{"formula": "Ti2NbMoC4", "sg": "R-3m", "case": "(11-20) surface, 7.7 Å film", "xc": "r2SCAN+SOC", "remark": "doubtful: it includes the strain energy of another functional's geometry", "surface energy [J/m2]": 3.30}
{"formula": "SrCu3Si2", "sg": "P6_3/mmc, hexagonal", "case": "(10-10) face, thickness t = 3.5 Å", "xc": "HSE06 hybrid DFT", "calculated band gap [eV]": 0.00}
{"formula": "Co2Pd7Ni5", "sg": "P3m1, trigonal", "xc": "SevenNet-l3i5 (machine-learned potential)", "formation energy [eV/atom]": 0.07}
{"formula": "RbK4CuSb2", "sg": "R-3m", "case": "neutral Rb vacancy, 32-atom cell", "xc": "DFT (PBEsol)", "net spin moment of the cell [μB]": 0.925, "largest spin moment on one atom [μB]": 0.032}
{"formula": "Ti4Ni7AgAl4", "sg": "P-43m, cubic", "xc": "r2SCAN+rVV10", "density of states within about 0.4 eV of the Fermi level [states/eV per atom]": 0.697}
{"formula": "BeCdSSe", "sg": "P3m1, trigonal", "xc": "DFT-LDA", "remark": "doubtful: it includes the strain energy of another functional's geometry", "formation energy [eV/atom]": -0.61}
{"formula": "Zr3Ti2N5", "sg": "I4/mmm", "case": "neutral Zr vacancy (site 1 of 2), 50-atom cell", "xc": "r2SCAN meta-GGA", "mean outward shift of the defect site's first shell of neighbours [Å]": 0.060, "largest shift of a host atom [Å]": 0.176}
{"formula": "Hf4N5", "sg": "I4/m, tetragonal", "case": "neutral V_N (5-fold site), supercell of 36 atoms, under nitrogen-rich conditions", "xc": "r2SCAN+SOC", "remark": "doubtful: it includes the strain energy of another functional's geometry", "formation energy [eV]": 3.96}